Calculated properties

| Formula | Case | Method | Remark | Result |
|---|---|---|---|---|
| amorphous In-Ga oxide (In:Ga = 3:1) | O atom (bonded to 2 In and 1 Ga; to 1 In and 2 Ga without the defect; 2.43 Å from the defect) at interstitial H (charge -1; as a hydroxyl; nearest metals Ga at 2.3 Å, In at 2.6 Å, In at 2.8 Å, Ga at 3.0 Å and In at 3.3 Å) | r²SCAN | such values missed their lab check; a learned potential made the glass; the structure isn't a minimum in HSE06; it may ionize in a larger cell; metals trap two of the electrons, and in HSE06 such forms are almost never as stable as charge +1; includes a lasting rearrangement of the glass; the sign means little, as η is near 1 | ¹⁷O quadrupolar coupling constant C_Q 5.37 MHz; ηQ 0.91 |
| a-In2O3 | O atom (bonded to 3 In at 2.02 to 2.12 Å) (the higher in coupling of 2 such), pristine structure from quench run 6 | r²SCAN with semicore states | such values missed their lab check; a learned potential made the glass | ¹⁷O quadrupolar coupling constant C_Q 6.05 MHz |
| amorphous Ga-Zn oxide (Ga:Zn = 1:5) | O atom (bonded to 1 Ga and 3 Zn; 3.32 Å from the defect) at an O vacancy (charge 0; the missing O was bonded to 4 Zn; nearest metals Zn at 1.6 Å, Zn at 1.7 Å, Zn at 1.7 Å, Zn at 2.0 Å and Zn at 3.1 Å) | HSE06 on r²SCAN geometries | such values missed their lab check; a learned potential made the glass | ¹⁷O quadrupolar coupling constant C_Q 3.37 MHz |
| amorphous In-Ga oxide (In:Ga = 1:2) | O atom (bonded to 3 Ga; 2.68 Å from the defect) at interstitial H (charge -1; as H on metal; nearest metals In at 1.7 Å, In at 2.3 Å, Ga at 3.0 Å, In at 3.1 Å and Ga at 3.1 Å) | HSE06 on r²SCAN geometries | such values missed their lab check; a learned potential made the glass; usually not the lowest form at this charge | ¹⁷O quadrupolar coupling constant C_Q 4.68 MHz |
| amorphous phase of In-Ga-Zn-O with 1:2:1 cation stoichiometry | O atom (bonded to 3 Ga at 1.84 to 1.90 Å), pristine structure from quench run 7 | r²SCAN with semicore states | such values missed their lab check; a learned potential made the glass | ¹⁷O quadrupolar coupling constant C_Q 5.27 MHz |
| amorphous In-Ga-Zn oxide (In:Ga:Zn = 1:4:1) | O atom (bonded to 1 In and 2 Ga; 3.40 Å from the defect) at an O vacancy holding one H (charge +1; as H on metal; the missing O was bonded to 2 Ga and 1 Zn; nearest metals Zn at 1.6 Å, Ga at 1.7 Å, Ga at 3.1 Å, Ga at 3.1 Å and Ga at 3.3 Å) | LAK on r²SCAN geometries | such values missed their lab check; a learned potential made the glass | ¹⁷O quadrupolar coupling constant C_Q 3.34 MHz |
| amorphous phase of In-Ga-Zn-O with 3:1:1 cation stoichiometry | O atom (bonded to 3 In and 1 Zn; 2.71 Å from the defect) at an O vacancy (charge +2; the missing O was bonded to 3 In and 1 Zn; nearest metals In at 2.2 Å, In at 2.4 Å, Zn at 2.7 Å, In at 2.7 Å and Zn at 2.9 Å) | HSE06 on r²SCAN geometries | such values missed their lab check; a learned potential made the glass | ¹⁷O quadrupolar coupling constant C_Q 3.56 MHz |
| amorphous In-Ga-Zn oxide (In:Ga:Zn = 2:1:3) | O atom (bonded to 2 In and 2 Zn; 3.59 Å from the defect) at interstitial H (charge -1; as H on metal; nearest metals Zn at 1.9 Å, In at 1.9 Å, Zn at 2.1 Å, Zn at 2.2 Å and In at 3.4 Å) | HSE06 on r²SCAN geometries | such values missed their lab check; a learned potential made the glass; usually not the lowest form at this charge; includes a lasting rearrangement of the glass | ¹⁷O quadrupolar coupling constant C_Q 3.39 MHz |
| In-Zn-O in the amorphous phase (In:Zn at. ratio 1:1) | O atom (bonded to 2 In and 2 Zn at 1.98 to 2.24 Å), pristine structure from quench run 5 | LAK on r²SCAN geometries | such values missed their lab check; a learned potential made the glass | ¹⁷O quadrupolar coupling constant C_Q -3.88 MHz |
| amorphous phase of In-Ga-Zn-O with 1:3:6 cation stoichiometry | O atom (bonded to 1 Ga and 3 Zn; 3.44 Å from the defect) at interstitial H (charge +1; as a hydroxyl; nearest metals Zn at 2.3 Å, Zn at 2.4 Å, Zn at 2.8 Å, Zn at 2.9 Å and In at 2.9 Å) | HSE06 on r²SCAN geometries | such values missed their lab check; a learned potential made the glass | ¹⁷O quadrupolar coupling constant C_Q -2.24 MHz |
| In-Ga-O in the amorphous phase (In:Ga at. ratio 1:5) | O atom (bonded to 2 Ga; to 1 In and 2 Ga without the defect; 2.03 Å from the defect) at an O vacancy (charge +2; the missing O was bonded to 1 In and 2 Ga; nearest metals Ga at 2.1 Å, Ga at 2.3 Å, In at 2.4 Å, Ga at 3.1 Å and Ga at 3.2 Å) | r²SCAN | such values missed their lab check; a learned potential made the glass; includes a lasting rearrangement of the glass | ¹⁷O quadrupolar coupling constant C_Q 4.06 MHz; ηQ 0.81 |
| In-Zn-O in the amorphous phase (In:Zn at. ratio 2:1) | O atom (bonded to 2 In and 2 Zn at 1.96 to 2.35 Å), pristine structure from quench run 5 | LAK on r²SCAN geometries | such values missed their lab check; a learned potential made the glass | ¹⁷O quadrupolar coupling constant C_Q -2.45 MHz |
| amorphous Ga-Zn oxide (Ga:Zn = 5:1) | O atom (bonded to 3 Ga and 1 Zn at 1.85 to 2.04 Å), defect-free, quenched sample 4 | LAK on r²SCAN geometries | such values missed their lab check; a learned potential made the glass; the sign means little, as η is near 1 | ¹⁷O quadrupolar coupling constant C_Q -2.87 MHz |
| amorphous In-Zn oxide (In:Zn = 1:3) | O atom (bonded to 1 In and 3 Zn; 3.27 Å from the defect) at interstitial H (charge +1; as a hydroxyl; nearest metals Zn at 2.3 Å, Zn at 2.4 Å, In at 2.7 Å, Zn at 2.9 Å and Zn at 3.2 Å) | r²SCAN | such values missed their lab check; a learned potential made the glass; includes a lasting rearrangement of the glass | ¹⁷O quadrupolar coupling constant C_Q -3.06 MHz; ηQ 0.74 |
| In-Ga-O in the amorphous phase (In:Ga at. ratio 2:1) | O atom (bonded to 3 In at 2.07 to 2.13 Å), pristine structure from quench run 7 | r²SCAN with semicore states | such values missed their lab check; a learned potential made the glass | ¹⁷O quadrupolar coupling constant C_Q 4.37 MHz |
| amorphous phase of In-Ga-Zn-O with 5:1:3 cation stoichiometry | O atom (bonded to 2 In and 2 Zn; 3.72 Å from the defect) at an O vacancy (charge +2; the missing O was bonded to 2 In and 2 Zn; nearest metals Zn at 1.8 Å, Zn at 2.0 Å, In at 2.4 Å, In at 2.4 Å and Ga at 3.1 Å) | LAK on r²SCAN geometries | such values missed their lab check; a learned potential made the glass; includes a lasting rearrangement of the glass | ¹⁷O quadrupolar coupling constant C_Q -1.84 MHz |
| In-Ga-O in the amorphous phase (In:Ga at. ratio 1:1) | O atom (bonded to 2 In and 1 Ga; 3.25 Å from the defect) at interstitial H (charge +1; as a hydroxyl; nearest metals Ga at 2.5 Å, In at 2.6 Å, In at 2.9 Å, Ga at 3.1 Å and Ga at 3.2 Å) | LAK on r²SCAN geometries | such values missed their lab check; a learned potential made the glass | ¹⁷O quadrupolar coupling constant C_Q 3.07 MHz |
| amorphous In-Ga-Zn oxide (In:Ga:Zn = 3:2:1) | O atom (bonded to 2 In and 1 Ga; 2.70 Å from the defect) at interstitial H (charge -1; as a hydroxyl; nearest metals In at 2.5 Å, In at 2.6 Å, Ga at 2.6 Å, In at 2.6 Å and In at 2.8 Å) | HSE06 on r²SCAN geometries | such values missed their lab check; a learned potential made the glass; it may ionize in a larger cell; metals trap two of the electrons, and in HSE06 such forms are almost never as stable as charge +1 | ¹⁷O quadrupolar coupling constant C_Q 3.53 MHz |
| Ga-Zn-O in the amorphous phase (Ga:Zn at. ratio 1:1) | O atom (bonded to 2 Ga and 1 Zn at 1.86 to 1.87 Å), pristine structure from quench run 6 | r²SCAN with semicore states | such values missed their lab check; a learned potential made the glass | ¹⁷O quadrupolar coupling constant C_Q 5.23 MHz |
| Ga-Zn-O in the amorphous phase (Ga:Zn at. ratio 2:1) | O atom (bonded to 3 Ga and 1 Zn; 3.21 Å from the defect) at an O vacancy (charge 0; the missing O was bonded to 2 Ga and 1 Zn; nearest metals Zn at 1.3 Å, Ga at 1.6 Å, Ga at 2.8 Å, Ga at 3.2 Å and Ga at 3.5 Å) | HSE06 on r²SCAN geometries | such values missed their lab check; a learned potential made the glass; includes a lasting rearrangement of the glass | ¹⁷O quadrupolar coupling constant C_Q 2.66 MHz |
| Ga-Zn-O in the amorphous phase (Ga:Zn at. ratio 1:2) | O atom (bonded to 1 Ga and 2 Zn; 3.53 Å from the defect) at interstitial H (charge -1; as a hydroxyl; nearest metals Ga at 2.4 Å, Zn at 2.5 Å, Zn at 2.5 Å, Zn at 2.7 Å and Zn at 2.7 Å) | r²SCAN | such values missed their lab check; a learned potential made the glass; metals trap two of the electrons, and in HSE06 such forms are almost never as stable as charge +1; includes a lasting rearrangement of the glass | ¹⁷O quadrupolar coupling constant C_Q 4.02 MHz; ηQ 0.24 |
| amorphous phase of In-Ga-Zn-O with 3:1:2 cation stoichiometry | O atom (of a hydroxyl; neighbours Zn at 2.08 Å (which has 5 O), In at 2.16 Å (6 O); H at 0.976 Å; 0.98 Å from the defect) at interstitial H (charge +1; as a hydroxyl; nearest metals In at 2.4 Å, In at 2.4 Å, Ga at 2.4 Å, Zn at 2.6 Å and Zn at 3.2 Å) | HSE06 on r²SCAN geometries | such values missed their lab check; a learned potential made the glass; the sign means little, as η is near 1 | ¹⁷O quadrupolar coupling constant C_Q 6.04 MHz; ηQ 0.92 |
| amorphous In-Ga-Zn oxide (In:Ga:Zn = 2:3:1) | O atom (bonded to 2 In, 1 Ga and 1 Zn; 3.13 Å from the defect) at an O vacancy (charge 0; the missing O was bonded to 3 In and 1 Ga; nearest metals In at 1.7 Å, In at 2.3 Å, Ga at 2.5 Å, Ga at 2.8 Å and In at 2.8 Å) | r²SCAN | such values missed their lab check; a learned potential made the glass | ¹⁷O quadrupolar coupling constant C_Q -3.56 MHz; ηQ 0.69 |
| amorphous phase of In-Ga-Zn-O with 4:1:1 cation stoichiometry | O atom (bonded to 4 In; to 3 In without the defect; 3.51 Å from the defect) at interstitial H (charge -1; as a hydroxyl; nearest metals Zn at 2.5 Å, In at 2.5 Å, In at 2.7 Å, In at 2.8 Å and In at 3.0 Å) | r²SCAN | such values missed their lab check; a learned potential made the glass; metals trap two of the electrons, and in HSE06 such forms are almost never as stable as charge +1; includes a lasting rearrangement of the glass | ¹⁷O quadrupolar coupling constant C_Q 3.30 MHz; ηQ 0.71 |